Computed values

r2SCAN on r2SCAN+rVV10 geometries run on bare W(110), Ni atom (in C3NiO3; bonded to 3 C, and to 3 W of the surface) of the adsorbed product of the step Ni(CO)4 → Ni(CO)3* + CO*, coverage 0.88 per nm² (remark: the product may have lower forms) finished: Bader charge of Ni (ground state) = 0.25 e, Bader charge of Ni (with the core hole, counting its charge) = 0.38 e, adsorbate's gain of Bader electrons with the core hole (which overstates the charge transfer) = 0.86
DFT (r2SCAN) run on an extra Ni atom in organosilicate glass (SiCOH) with one methyl group to three Si, charge +1, mean over cells (remark: the glass is a bond-switching model; a saddle is unconfirmed) finished: Bader charge of Ni (at the transition state of migration) = 0.76 e, net spin moment (at the transition state of migration) = 1 μB, distance from Ni to its nearest atom (at the transition state of migration) = 1.82 Å, strain energy of the glass (at the transition state of migration) = 0.65 eV
DFT (r2SCAN) run on interstitial Ni in amorphous Ta3N5, charge state +2, averaged over cells (remark: a learned potential made the glass) finished: Bader charge of Ni (at the start of migration) = 1.00 e, net spin moment (at the start of migration) = 1 μB, distance from Ni to its nearest atom (at the start of migration) = 1.96 Å, strain energy of the glass (at the start of migration) = 1.69 eV
DFT (r2SCAN) run on RhAl (Pm-3m), Ni migration by the vacancy mechanism, on Al's site, paired with a vacancy of Al finished: Bader charge of Ni (at the transition state) = 0.30 e, magnetic moment of Ni (at the transition state) = 1.08 μB, relaxation volume (at the transition state) = 0.1 Å³, shortest Ni-Rh distance (at the transition state) = 2.33 Å
DFT (r2SCAN) run on interstitial Ni in amorphous MgSiO3, charge state +1, averaged over cells (remark: a learned potential made the glass) finished: Bader charge of Ni (at the transition state of migration) = 0.70 e, net spin moment (at the transition state of migration) = 1 μB, distance from Ni to its nearest atom (at the transition state of migration) = 1.88 Å, strain energy of the glass (at the transition state of migration) = 0.65 eV
r2SCAN on r2SCAN+rVV10 geometries run on clean (110) surface of RuAl, Ni atom (bonded to 4 C, and to 2 Al and 2 Ru of the surface) of intact adsorbed NiCp2, surface coverage 1.00 nm⁻² (remark: partly dissociated, with a bond stretched by over 18%) finished: Bader charge of Ni (ground state) = -0.22 e, Bader charge of Ni (with the core hole, counting its charge) = 0.02 e, adsorbate's gain of Bader electrons with the core hole (which overstates the charge transfer) = 0.76
DFT (r2SCAN) run on interstitial Ni in amorphous HfAl2O5, charge state 0, averaged over cells (remark: a learned potential made the glass) finished: Bader charge of Ni (at the start of migration) = 0.09 e, net spin moment (at the start of migration) = 0.0 μB, distance from Ni to its nearest atom (at the start of migration) = 1.81 Å, strain energy of the glass (at the start of migration) = 0.95 eV